Computed values

Formula, Space group, Case, Method, Result, experimental value
Mo1 Pd8, I4/mmm, -, r2SCAN, mass density 11.76 g/cc; decomposition energy ΔE_d (compound minus competing phases) -43 meV/atom; cohesive energy 4.36 eV atom⁻¹; electronic DOS g(E_F) 0.80 per eV per atom, -
Ag1 Ga2 Tb1, Pnma, -, r2SCAN, mass density 8.82 g/cc; decomposition energy ΔE_d (compound minus competing phases) 16 meV/atom; electronic DOS g(E_F) 0.09 per eV per atom, -
Ge1 Pd2 Sn1, Pbcm, -, r2SCAN, mass density 9.20 g/cc; decomposition energy ΔE_d (compound minus competing phases) 51 meV/atom; cohesive energy 4.24 eV atom⁻¹; electronic DOS g(E_F) 0.41 per eV per atom, -
Fe1 O8 W2 Y1, P1̄, -, r2SCAN+U, mass density 7.37 g/cc; decomposition energy ΔE_d (compound minus competing phases) 32 meV/atom, -
Ag1 Co1 O8 S2, C2/m, non-spin-polarized, r2SCAN+rVV10, mass density 4.37 g/cc; cohesive energy 4.36 eV atom⁻¹, -
Ba2 Ni1 Zn1, R3m, -, r2SCAN, mass density 4.62 g/cc; decomposition energy ΔE_d (compound minus competing phases) 22 meV/atom; cohesive energy 2.65 eV atom⁻¹; electronic DOS g(E_F) 0.68 per eV per atom, -
Ga1 S1, R3̄m, -, r2SCAN+rVV10, mass density 3.91 g/cc; decomposition energy ΔE_d (compound minus competing phases) 6 meV/atom; cohesive energy 3.82 eV atom⁻¹, "Ga1 S1 (hexagonal (lamellar), P63/mmc): density = 3.86 g/cm³"
Al3 Ca3 N5, P1̄, -, r2SCAN, mass density 3.10 g/cc; decomposition energy ΔE_d (compound minus competing phases) -6 meV/atom; cohesive energy 5.12 eV atom⁻¹, -